Calculated properties

Task: estimate the LAK ΔSCF on r2SCAN geometries result for an In atom (with a share of the trapped electrons; neighbours O at 2.10, 2.13 and 2.21 Å; nearest metal Zn at 3.01 Å; 2.43 Å from the defect) at interstitial H (charge -1; as a hydroxyl; nearest metals In at 2.4 Å, In at 2.7 Å, In at 2.8 Å, In at 2.8 Å and Zn at 3.2 Å) in amorphous indium zinc oxide with an atomic In:Zn ratio of 5:1 (remark: not checked against measurements; a learned potential made the glass; it may ionize in a larger cell; metals trap two of the electrons, and in HSE06 such forms are almost never as stable as charge +1; includes a lasting rearrangement of the glass; without the cell's charged background, about 0.2 eV higher per unit of positive charge).
Answer: core-level In 3d binding-energy shift (relative to its element's mean in the defect-free film) -0.26 eV

Task: estimate the LAK ΔSCF on r2SCAN geometries result for an In atom (with a share of the trapped electrons; neighbours O at 2.12, 2.32, 2.41, 2.41, 2.53 and 2.64 Å; nearest metal In at 2.87 Å; 2.83 Å from the defect) at interstitial H (charge -1; as a hydroxyl; nearest metals In at 2.5 Å, In at 2.5 Å, Zn at 2.5 Å, In at 2.8 Å and In at 3.0 Å) in amorphous InGaZnO_x (In/Ga/Zn molar ratio 4/1/1) (remark: not checked against measurements; a learned potential made the glass; metals trap two of the electrons, and in HSE06 such forms are almost never as stable as charge +1; includes a lasting rearrangement of the glass; without the cell's charged background, about 0.2 eV higher per unit of positive charge).
Answer: core-level In 3d binding-energy shift (relative to its element's mean in the defect-free film) 0.12 eV

Q: What does PBEsol ΔSCF on r2SCAN geometries give for Mg_In–P_In in InP (charge +1, atom: In with 4 P at 2.54 to 2.67 Å, 4.1 Å from the defect) (remark: such values missed their lab check, which had only other elements; one k-point can split like atoms by about 0.3 eV)?
A: The core-level In 3d binding-energy shift (relative to the perfect crystal) is 0.36 eV.

Task: estimate the LAK ΔSCF on r2SCAN geometries result for an In atom (with a share of the trapped electrons; neighbours O at 2.12, 2.17 and 2.19 Å; nearest metal In at 3.19 Å; 2.94 Å from the defect) at interstitial H (charge -1; as a hydroxyl; nearest metals In at 2.6 Å, In at 2.7 Å, In at 2.7 Å, In at 2.9 Å and In at 3.5 Å) in In2O3 with an amorphous structure (remark: not checked against measurements; a learned potential made the glass; it may ionize in a larger cell; metals trap two of the electrons, and in HSE06 such forms are almost never as stable as charge +1; includes a lasting rearrangement of the glass; without the cell's charged background, about 0.2 eV higher per unit of positive charge).
Answer: core-level In 3d binding-energy shift (relative to its element's mean in the defect-free film) -0.61 eV

Task: estimate the r2SCAN ΔSCF result for an In atom (neighbours O at 2.06, 2.07, 2.07, 2.09 and 2.43 Å; nearest metal Ga at 2.94 Å; 2.76 Å from the defect) at interstitial H (charge +1; as a hydroxyl; nearest metals In at 2.5 Å, In at 2.6 Å, In at 2.8 Å, In at 2.9 Å and Ga at 3.1 Å) in amorphous InGaZnO_x (In/Ga/Zn molar ratio 2/3/1) (remark: not checked against measurements; a learned potential made the glass; without the cell's charged background, about 0.2 eV higher per unit of positive charge).
Answer: core-level In 3d binding-energy shift (relative to its element's mean in the defect-free film) 0.15 eV

Q: What does r2SCAN ΔSCF give for an In atom (with a share of the trapped electrons; neighbours O at 2.13, 2.17, 2.27 and 2.36 Å; nearest metal Zn at 2.61 Å; 5.11 Å from the defect) at an O vacancy holding one H (charge -1; as H on metal; the missing O was bonded to 1 Ga and 2 Zn; nearest metals Ga at 1.8 Å, Zn at 1.9 Å, Zn at 2.5 Å, Ga at 2.9 Å and Zn at 3.4 Å) in amorphous InGaZnO_x (In/Ga/Zn molar ratio 1/3/6) (remark: not checked against measurements; a learned potential made the glass; it may ionize in a larger cell; metals trap two of the electrons, and in HSE06 such forms are almost never as stable as charge +1; without the cell's charged background, about 0.2 eV higher per unit of positive charge)?
A: The core-level In 3d binding-energy shift (relative to its element's mean in the defect-free film) is -0.96 eV.

Q: What does r2SCAN ΔSCF give for an In atom (with a share of the trapped electrons; neighbours O at 2.06, 2.15 and 2.16 Å; nearest metal In at 2.87 Å; 1.28 Å from the defect) at an O vacancy with one H 4.0 Å away (charge -1; as H on metal; the missing O was bonded to 2 In and 2 Zn; the metals nearest to the vacant site are In at 1.3 Å, In at 1.7 Å, In at 2.8 Å, Zn at 3.8 Å and Ga at 3.8 Å) in amorphous InGaZnO_x (In/Ga/Zn molar ratio 3/1/2) (remark: not checked against measurements; a learned potential made the glass; metals trap two of the electrons, and in HSE06 such forms are almost never as stable as charge +1; without the cell's charged background, about 0.2 eV higher per unit of positive charge)?
A: The core-level In 3d binding-energy shift (relative to its element's mean in the defect-free film) is -0.51 eV.

Task: estimate the LAK ΔSCF on r2SCAN geometries result for the metal atom (of those within 4 Å) whose 1s level changes most at interstitial H (charge +1) in InGaZnO4 with an amorphous structure (remark: not checked against measurements; a learned potential made the glass; without the cell's charged background, about 0.2 eV higher per unit of positive charge; some sites include a lasting rearrangement of the glass).
Answer: core-level In 3d binding-energy shift (relative to its element's mean in the defect-free film, lowest of 13 sites where that is In) -0.63 eV, core-level In 3d binding-energy shift (relative to its element's mean in the defect-free film, highest of 13 sites where that is In) 0.63 eV and core-level In 3d binding-energy shift (relative to its element's mean in the defect-free film, mean over the 6 sites where it's bonded to 6 O) -0.11 eV

Q: What does HSE06 ΔSCF on r2SCAN geometries give for Te_As–Zn_Ga in CuAu-I ordered In0.5Ga0.5As (space group P-4m2, tetragonal) (In and Ga in alternate (001) planes (the real alloy is mostly random), charge 0, atom: In with 3 As at 2.60 to 2.61 Å and 1 Te at 2.83 Å, 2.8 Å from the defect) (remark: such values missed their lab check, which had only other elements; one k-point can split like atoms by about 0.3 eV)?
A: The core-level In 3d binding-energy shift (relative to the perfect crystal) is 0.21 eV.

Task: estimate the HSE06 ΔSCF on r2SCAN geometries result for an In atom (neighbours O at 2.02, 2.06, 2.11, 2.25 and 2.27 Å; nearest metal Zn at 3.14 Å; 2.31 Å from the defect) at an O vacancy (charge +2; the missing O was bonded to 2 In and 2 Zn; nearest metals Zn at 1.7 Å, In at 2.2 Å, In at 2.3 Å, Zn at 2.9 Å and Zn at 3.2 Å) in amorphous indium zinc oxide with an atomic In:Zn ratio of 1:2 (remark: not checked against measurements; a learned potential made the glass; without the cell's charged background, about 0.2 eV higher per unit of positive charge).
Answer: core-level In 3d binding-energy shift (relative to its element's mean in the defect-free film) -0.02 eV

Q: What does HSE06 ΔSCF on r2SCAN geometries give for an In atom (with a share of the trapped electrons; neighbours O at 2.07, 2.16, 2.24 and 2.38 Å; nearest metal In at 2.90 Å; 3.94 Å from the defect) at interstitial H (charge -1; as a hydroxyl; nearest metals Zn at 2.3 Å, Zn at 2.4 Å, Zn at 2.5 Å, In at 2.9 Å and Zn at 2.9 Å) in amorphous InGaZnO_x (In/Ga/Zn molar ratio 5/1/6) (remark: not checked against measurements; a learned potential made the glass; it may ionize in a larger cell; metals trap two of the electrons, and in HSE06 such forms are almost never as stable as charge +1; includes a lasting rearrangement of the glass; without the cell's charged background, about 0.2 eV higher per unit of positive charge)?
A: The core-level In 3d binding-energy shift (relative to its element's mean in the defect-free film) is -0.80 eV.

Task: estimate the LAK ΔSCF on r2SCAN geometries result for an In atom (with a share of the trapped electrons; neighbours O at 2.11, 2.32, 2.35, 2.39 and 2.44 Å; nearest metal In at 2.86 Å; 2.84 Å from the defect) at interstitial H (charge -1; as a hydroxyl; nearest metals Ga at 2.5 Å, Ga at 2.5 Å, Ga at 2.5 Å, Ga at 2.6 Å and In at 2.8 Å) in amorphous indium gallium oxide with an atomic In:Ga ratio of 1:2 (remark: not checked against measurements; a learned potential made the glass; metals trap two of the electrons, and in HSE06 such forms are almost never as stable as charge +1; includes a lasting rearrangement of the glass; without the cell's charged background, about 0.2 eV higher per unit of positive charge).
Answer: core-level In 3d binding-energy shift (relative to its element's mean in the defect-free film) -0.22 eV